Calculations on gaseous MoCl4(OH) (name: tetrachloro(hydroxo)molybdenum) with G0W0@ωB97X-D3(BJ)//ωB97X-D3(BJ) (remark: not checked against measurements) yield an electron binding energy of occupied level 1, numbered downward from the highest with degenerate levels taken together of 9.5 eV, an electron binding energy of occupied level 2, numbered downward from the highest with degenerate levels taken together of 11.2 eV, an electron binding energy of occupied level 3, numbered downward from the highest with degenerate levels taken together of 11.4 eV, an electron binding energy of occupied level 4, numbered downward from the highest with degenerate levels taken together of 11.7 eV, an electron binding energy of occupied level 5, numbered downward from the highest with degenerate levels taken together of 11.9 eV and an electron binding energy of occupied level 6, numbered downward from the highest with degenerate levels taken together of 12.4 eV.
With G0W0@ωB97X-D3(BJ)//ωB97X-D3(BJ), we obtain for gaseous SiH3(nPr) (name: propylsilane) an electron binding energy of occupied level 1, numbered downward from the highest with degenerate levels taken together of 11.0 eV, an electron binding energy of occupied level 2, numbered downward from the highest with degenerate levels taken together of 12.1 eV, an electron binding energy of occupied level 3, numbered downward from the highest with degenerate levels taken together of 12.4 eV, an electron binding energy of occupied level 4, numbered downward from the highest with degenerate levels taken together of 12.7 eV, an electron binding energy of occupied level 5, numbered downward from the highest with degenerate levels taken together of 13.9 eV and an electron binding energy of occupied level 6, numbered downward from the highest with degenerate levels taken together of 14.0 eV.